* MnAl in #221: PBEsol+SOC net spin moment 0.93 μB/atom
* SbTiO3 in #160: GGA-PBEsol net spin moment 0.17 μB/atom